* iridium oxide IrO₂ (P4₂/mnm), Heᵢ migration, at the highest saddle for diffusion along [001], He next to 4 O and 4 Ir: DFT (r2SCAN) nearest He–O separation 1.97 angstrom, nearest He–Ir separation 2.42 angstrom, separation of the helium atom from the closest ideal He-neighboring oxygen lattice site 1.82 angstrom, He jump distance 1.59 angstrom